Computed values

## Mg2InVO6 (magnesium indium vanadium oxide) [R3, no. 146]
WC results
effective mass of electrons: 1.00 m0

## HfWO5 (hafnium tungsten oxide) [Pm, no. 6]
DFT-r2SCAN results
remark: doubtful
effective mass of electrons: 1.13 m0

## C10H4Cl2N4Te4 [P21/c, no. 14]
HSE06+D3 results
remark: doubtful
effective mass of electrons: 0.67 m0

## AlGaSe2 [Cm]
HSE06+D3 results
remark: doubtful
effective mass of electrons: 0.45 m0

## MgAl2O4 [R3m], -3.6% uniaxial strain along [11-20]
DFT-PBEsol results
effective mass of electrons: 0.41 m0

## CF2OS [P21/c, no. 14], (010) plane strained biaxially by -1.5%
r2SCAN+D3(BJ) results
effective mass of electrons: 3.26 m0

## BaGa2Se4 (barium gallium selenide) [Cccm, no. 66], (010) plane strained biaxially by +2.25%
DFT-r2SCAN results
effective mass of electrons: 0.41 m0

## NiAg2Mn2O6 [R3]
DFT-r2SCAN results
effective mass of electrons: 1.21 m0

## Sn2MgO3 (tin magnesium oxide) [Pmn21, no. 31], (001) plane strained biaxially by +1%
DFT-PBEsol results
effective mass of electrons: 0.39 m0

## ScCa2TaO6 (scandium calcium tantalum oxide) [Fm-3m, no. 225], cell parameters taken from ScPb2TaO6
DFT-HSE06 results
effective mass of electrons: 0.56 m0

## Sn6SSeTe4 [Cm, no. 8]
DFT-r2SCAN results
remark: doubtful: the gap is so narrow that the bands may be inverted
effective mass of electrons: 0.33 m0

## SrSn3Ti4O12 (strontium tin titanium oxide) [Amm2, no. 38], under uniaxial strain of -1% in the [010] direction
DFT-PBEsol results
remark: doubtful
effective mass of electrons: 1.15 m0

## C22H14N2 [P21/c, no. 14], under 4 GPa
DFT (LDA) results
effective mass of electrons: 1.18 m0

## C8H12N4 [P-1, no. 2], uniaxially strained by +2.4% along [001], zero transverse strain
rVV10 results
remark: doubtful
effective mass of electrons: 4.05 m0

## SrPb2SnTe3S [Pm, no. 6], under uniaxial strain of -1% in the [100] direction
DFT-r2SCAN results
effective mass of electrons: 0.34 m0

## C8H8OSe2 [P-1]
BEEF-vdW results
remark: doubtful
effective mass of electrons: 6.30 m0

## LiSeAsS [Cm, no. 8]
GAM results
remark: doubtful
effective mass of electrons: 0.17 m0

## ZrSnSe2S2 [P-4, no. 81]
rSCAN results
effective mass of electrons: 0.65 m0

## Li-Nb-Co-Al compound LiNbCoAl [F-43m, no. 216]
WC results
effective mass of electrons: 0.26 m0

## W2MoSe6 (tungsten molybdenum selenide) [P-6m2, no. 187], ε_biax = +1.5% in the (0001) plane, all other strains zero
SCAN results
effective mass of electrons: 0.68 m0

## GeSb4S7 [P-3m1], +0.75% biaxial strain in the (0001) plane
EV93 results
effective mass of electrons: 0.27 m0

## ordered W0.75Mo0.25S2 [Imm2, no. 44], ε_biax = -3% in the (010) plane, all other strains zero
DFT (LDA) results
remark: doubtful
effective mass of electrons: 0.46 m0

## ordered Ta1.5Nb0.5O3 [P-1, no. 2]
DFT-PBEsol results
remark: doubtful
effective mass of electrons: 1.60 m0

## MgSiS3 [C2/c, no. 15]
DFT-r2SCAN results
effective mass of electrons: 0.43 m0